Simulation summary

Task: estimate the r²SCAN on r²SCAN+rVV10 geometries result for a surface Cu atom (bonded to 9 Cu, and to Ta of the adsorbate; 0.1 Å below the adsorbate-free surface's top heavy atom) beside intact adsorbed TaCl5 on uncovered (111) face of copper (coverage 1.14 per nm²).
Answer: Bader atomic charge q(Cu) in the electronic ground state -0.28 e and Bader charge on core-ionised Cu, counting the hole's positive charge 0.18 e